Computed values

Formula  System  Method  Remark  Result
reaction Ta((CH3)3CN)(N(CH3)2)* → Ta(N(CH3)2)* + (CH3)3CN* on Al-terminated Al3Ta(110) precovered with 17.2 Al per nm²  cell cross-section 1.4 nm^2  optB88-vdW//rev-vdW-DF2  the same calculation in rev-vdW-DF2 missed its lab check on clean surfaces' barriers; the surface itself rearranges; the barrier may be too high, as the path starts above the reactants' lowest state; the saddle has no imaginary mode on a rigid slab; a lower path, on which other bonds change too, may exist  transition-state energy relative to the adsorbed reactant 0.75 eV
subsurface F (interstitial) at stepped Rh(211)  least strongly bound atom of the F adlayer (5.6 nm⁻², 4 per cell), lowest-energy site at a depth of up to 2.15 Å, other adatoms remaining on the surface  BEEF-vdW on rescaled rev-vdW-DF2 geometries  the same calculation in rev-vdW-DF2 missed its lab check on pure metals; metastable, as a structure with a displaced host atom lies lower  energy relative to the F adatom 4.13 eV